Within harmonic transition-state theory on r2SCAN+rVV10//rev-vdW-DF2, the reaction Cu(cod)* → Cu* + cod* on Al-terminated θ-CuAl2(001) (cod: 1,5-cyclooctadiene) (remark: the same calculation in rev-vdW-DF2 missed its lab check on barriers; the surface itself rearranges; the saddle has no imaginary mode on a rigid slab) is found to have a log10 of the reverse reaction rate per site in s⁻¹ at unit coverages and 300 °C of 6.9. Within harmonic transition-state theory on r2SCAN+rVV10//rev-vdW-DF2, the splitting of surface-bound O3 into surface-bound O2 and O on the ruthenium (0001) surface already carrying 1.3 cyclopentadienyl ligands per square nanometer (cell cross-section 1.59 nm^2) (remark: the same calculation in rev-vdW-DF2 missed its lab check on clean surfaces' barriers; an adsorbed state may be short-lived; it may split as it lands; no saddle, as the path falls straight to the products; may be too fast, as any rise to the separated fragments isn't counted; a reactant or product has no intact minimum; further bonds break past the saddle) is found to have a log10 of the reverse reaction rate per site in s⁻¹ at unit coverages and 300 °C of -16.3. CH3O* → HCHO* + H* on the Si-terminated TaSi2(10-12) surface was studied in harmonic transition-state theory on optB88-vdW//rev-vdW-DF2 (remark: the same calculation in rev-vdW-DF2 missed its lab check on barriers; the surface itself rearranges), where its log10 of the reverse reaction rate per site in s⁻¹ at unit coverages and 300 °C equals 1.4. Within harmonic transition-state theory on RPBE//rev-vdW-DF2, the dissociation of adsorbed SiCl3OCH3 into adsorbed CH3O and SiCl3 on the Si-terminated NbSi2(10-12) surface (remark: DFT didn't follow the whole path) is found to have a log10 of the reverse reaction rate per site in s⁻¹ at unit coverages and 300 °C of 1.2 and a log₁₀ of the surface reaction probability per collision from the gas phase at 300 °C of -15.8. Si2H6* + Cl* → SiH3SiH2* + HCl* on Ru/Si-terminated CsCl-type RuSi(110) was studied in harmonic transition-state theory on r2SCAN+rVV10//rev-vdW-DF2 (remark: the same calculation in rev-vdW-DF2 missed its lab check on barriers; a bond is so stretched that an adsorbate may be little more than its pieces), where its log10 of the reverse reaction rate per site in s⁻¹ at unit coverages and 300 °C equals 12.9. Within harmonic transition-state theory on RPBE//rev-vdW-DF2, AlHF* → AlF* + H* on Rh(111) is found to have a log10 of the reverse reaction rate per site in s⁻¹ at unit coverages and 300 °C of 12.7. the reaction Al(C2H5)2(EtCp)* → Al(C2H5)(EtCp)* + C2H5* on Al/Co-terminated CoAl(110) was studied in harmonic transition-state theory on rev-vdW-DF2 (remark: this method missed its lab check on barriers; the program warned about an electronic state), where its log10 of the reverse reaction rate per site in s⁻¹ at unit coverages and 300 °C equals 7.9. Within harmonic transition-state theory on rev-vdW-DF2, the reaction MoOI4* → MoI4* + O* on Si-terminated tetragonal MoSi2(112) (remark: this method missed its lab check on barriers; an earlier saddle may be higher) is found to have a log10 of the reverse reaction rate per site in s⁻¹ at unit coverages and 300 °C of 8.1 and a log₁₀ of the surface reaction probability per collision from the gas phase at 300 °C of 0.0. the decomposition step of surface-bound cyclic C(CH3)CH2CH2CH2CH to cyclic C(CH3)CH2CH2CHCH plus adsorbed H on Al/Sc-terminated Al3Sc(111) was studied in harmonic transition-state theory on RPBE//rev-vdW-DF2, where its log10 of the reverse reaction rate per site in s⁻¹ at unit coverages and 300 °C equals 5.0 and its log₁₀ of the surface reaction probability per collision from the gas phase at 300 °C equals -15.1. the reaction CHC* → C2* + H* on Mo(110) precovered with 14.3 O per nm² (1.12 nm² cell) was studied in harmonic transition-state theory on RPBE//rev-vdW-DF2 (remark: the surface itself rearranges; the layer rearranges into a higher form than its reference, and a lower one may exist; an adsorbed atom has sunk below the surface; the search may have missed a lower arrangement of the layer; no saddle, and the path may rise further), where its log10 of the reverse reaction rate per site in s⁻¹ at unit coverages and 300 °C equals -3.3. Within harmonic transition-state theory on RPBE//rev-vdW-DF2, the formation of MoOCl3* and NH3* from MoO(NH3)Cl3* on the Mo/N-terminated (001) facet of β-phase Mo2N (remark: the program warned about an electronic state; a lower minimum than the products' lies just after the saddle; only an estimate, as no saddle converged) is found to have a log10 of the reverse reaction rate per site in s⁻¹ at unit coverages and 300 °C of 7.3. Within harmonic transition-state theory on r2SCAN+rVV10//rev-vdW-DF2, H loss from SiH4* to form SiH3* and H* on the Si-terminated (111) facet of C54-type TiSi2 already bearing 7.3 Cl adatoms per nm² (cell cross-section 1.36 nm^2) (remark: the same calculation in rev-vdW-DF2 missed its lab check on clean surfaces' barriers; the surface itself rearranges; the layer rearranges into a lower form than its reference; an adsorbed state may be short-lived; the layer has a lower arrangement that the search missed; counts from the reactant's rearranged layer; the top may be too high, as its layer is in a higher form than the reactant's; may include a further rebuilding of the surface) is found to have a log10 of the reverse reaction rate per site in s⁻¹ at unit coverages and 300 °C of 1.8. Within harmonic transition-state theory on RPBE//rev-vdW-DF2, the reaction Al(CH3CH(CH2)CH3)2(CH3O)* → Al(CH3CH(CH2)CH3)2* + CH3O* on Al-terminated Al3Ta(110) is found to have a log10 of the reverse reaction rate per site in s⁻¹ at unit coverages and 300 °C of 9.5 and a log₁₀ of the surface reaction probability per collision from the gas phase at 300 °C of -7.4. the reaction SiH2Cl2* → SiH2Cl* + Cl* on Si-terminated CoSi2(111) precovered with 6.3 CH2CHCH2 per nm² (cell cross-section 1.12 nm^2) was studied in harmonic transition-state theory on RPBE//rev-vdW-DF2 (remark: the surface itself rearranges; the layer rearranges into a higher form than its reference, and a lower one may exist; the search may have missed a lower arrangement of the layer; only an estimate, as no saddle converged), where its log10 of the reverse reaction rate per site in s⁻¹ at unit coverages and 300 °C equals -51.8. Within harmonic transition-state theory on RPBE//rev-vdW-DF2, the elementary step SiHI* → SiH* + I* at the Co/Si-terminated (100) surface of CoSi is found to have a log10 of the reverse reaction rate per site in s⁻¹ at unit coverages and 300 °C of 11.1. the surface reaction IrF6(ads) + BH2(ads) → IrF5(ads) + BH2F(ads) on Ir(211) was studied in harmonic transition-state theory on RPBE//rev-vdW-DF2 (remark: a bond is so stretched that an adsorbate may be little more than its pieces; DFT didn't follow the whole path; further bonds break past the saddle), where its log10 of the reverse reaction rate per site in s⁻¹ at unit coverages and 300 °C equals -0.6. the reaction SiH3CH3* → SiH2CH3* + H* on Si-terminated MnP-type RhSi(011) (axes b < a < c) was studied in harmonic transition-state theory on RPBE//rev-vdW-DF2, where its log10 of the reverse reaction rate per site in s⁻¹ at unit coverages and 300 °C equals 4.9 and its log₁₀ of the surface reaction probability per collision from the gas phase at 300 °C equals -5.1. Within harmonic transition-state theory on r2SCAN+rVV10//rev-vdW-DF2, splitting of Ir(CH2CHCH2)3* into Ir(CH2CHCH2)2* + CH2CHCH2* on the mixed aluminum/iridium-terminated IrAl(110) surface (remark: the same calculation in rev-vdW-DF2 missed its lab check on barriers; a bond is so stretched that an adsorbate may be little more than its pieces; only an estimate, as no saddle converged) is found to have a log10 of the reverse reaction rate per site in s⁻¹ at unit coverages and 300 °C of -19.6. Within harmonic transition-state theory on r2SCAN+rVV10//rev-vdW-DF2, TiF4(ad) + Al(N(CH3)2)3(ad) → TiF3(ad) + Al(N(CH3)2)3F(ad) on Al3Ti(110) (Al-terminated) (remark: the same calculation in rev-vdW-DF2 missed its lab check on barriers; may include the slab's own magnetism; only an estimate, as no saddle converged) is found to have a log10 of the reverse reaction rate per site in s⁻¹ at unit coverages and 300 °C of 8.4. Within harmonic transition-state theory on r2SCAN+rVV10//rev-vdW-DF2, the surface reaction WCl6* + SiI3* ⟶ WCl5* + SiClI3* on the Si-terminated tetragonal WSi2(112) slab (remark: the same calculation in rev-vdW-DF2 missed its lab check on barriers; an adsorbate has partly split; only an estimate, as no saddle converged; further bonds break past the saddle) is found to have a log10 of the reverse reaction rate per site in s⁻¹ at unit coverages and 300 °C of -0.8. Ti(N(CH3)2)2Cl2 + Al(C2H5)2 → Ti(N(CH3)2)2Cl + Al(C2H5)2Cl (all species adsorbed on γ-TiAl(110), Al termination) was studied in harmonic transition-state theory on rev-vdW-DF2 (remark: this method missed its lab check on barriers; a reactant or product has no intact minimum), where its log10 of the reverse reaction rate per site in s⁻¹ at unit coverages and 300 °C equals 8.1. the reaction Ta(N(CH3)2)5* → Ta(N(CH3)2)4* + N(CH3)2* on N-terminated ε-TaN(10-11) was studied in harmonic transition-state theory on RPBE//rev-vdW-DF2 (remark: no saddle, as the path falls straight to the products), where its log10 of the reverse reaction rate per site in s⁻¹ at unit coverages and 300 °C equals -12.7 and its log₁₀ of the surface reaction probability per collision from the gas phase at 300 °C equals -16.5. Within harmonic transition-state theory on optB88-vdW//rev-vdW-DF2, the reaction (Cp)* → CHCHCHCHCH* on Ni/Si-terminated NiSi(010) (axes b < a < c) (remark: the same calculation in rev-vdW-DF2 missed its lab check on barriers; the surface itself rearranges; the barrier may be too low, as DFT didn't follow the whole path) is found to have a log10(k_−1/s⁻¹), reverse step, T = 300 °C of 4.5. the reaction Al(N(CH3)2)3* + RuCl4* → Al(N(CH3)2)3Cl* + RuCl3* on Al-terminated RuAl(100) was studied in harmonic transition-state theory on rev-vdW-DF2 (remark: this method missed its lab check on barriers; a bond is so stretched that an adsorbate may be little more than its pieces; the barrier may be too low, as DFT didn't follow the whole path; only an estimate, as no saddle converged), where its log10 of the reverse reaction rate per site in s⁻¹ at unit coverages and 300 °C equals 7.7. Within harmonic transition-state theory on RPBE//rev-vdW-DF2, CH2CNH* → CH2CN* + H* on Cu(111) is found to have a log10 of the reverse reaction rate per site in s⁻¹ at unit coverages and 300 °C of 7.5 and a log₁₀ of the surface reaction probability per collision from the gas phase at 300 °C of -9.0. Within harmonic transition-state theory on RPBE//rev-vdW-DF2, the reaction SiFI3(a) → SiI3(a) + F(a) on IrSi(011), Si termination, b < a < c axis convention (remark: the path may rise further; only an estimate, as no saddle converged) is found to have a log10 of the reverse reaction rate per site in s⁻¹ at unit coverages and 300 °C of -4.8 and a log₁₀ of the surface reaction probability per collision from the gas phase at 300 °C of -11.6. the elementary step SiCl3I* → SiCl2I* + Cl* on the Ni-terminated (100) surface of δ-Ni2Si (axes b < a < c) was studied in harmonic transition-state theory on r2SCAN+rVV10//rev-vdW-DF2 (remark: the same calculation in rev-vdW-DF2 missed its lab check on barriers; a bond is so stretched that an adsorbate may be little more than its pieces; the saddle is mainly another motion than the bond's breaking), where its log10 of the reverse reaction rate per site in s⁻¹ at unit coverages and 300 °C equals -4.0. Within harmonic transition-state theory on optB88-vdW//rev-vdW-DF2, the reaction B2* → 2 B* on Al/Ni-terminated NiAl(110) (remark: the same calculation in rev-vdW-DF2 missed its lab check on barriers; the saddle has no imaginary mode on a rigid slab; the surface itself rearranges) is found to have a log10 of the reverse reaction rate per site in s⁻¹ at unit coverages and 300 °C of 4.5.